DFT results

Calculations on Ba$_{3}$MgBi$_{2}$ (I4/mmm) with DFT-PBE yield a mass density of 5.81 g/cm^3, a ΔE vs. competing phases of 129 meV/atom, a cohesive energy per atom of 2.70 eV per atom and a D(E$_{F}$) of 0.89 per eV per atom.
With DFT-r2SCAN, we obtain for ZrGa (R$\bar{3}$m) a ΔE$_{f}$ of -0.58 eV per atom.
With DFT-r2SCAN, we obtain for RbCd$_{4}$S$_{4}$Br (P3m1) a mass density of 4.47 g/cm^3, a ΔE vs. competing phases of 64 meV/atom and a cohesive energy per atom of 2.79 eV per atom.
Calculations on Gd4TeSeS4 (P2/m) with r2SCAN+D3 yield a magnetic moment per atom of 0.00 μ_B/atom.